* ZnRu3Si2 in P4/mmm: DFT (r2SCAN) V/N 12.7 A^3/atom
* GaNiV in P63/mmc: PET-OMAD-S (machine-learned potential) V/N 12.3 A^3/atom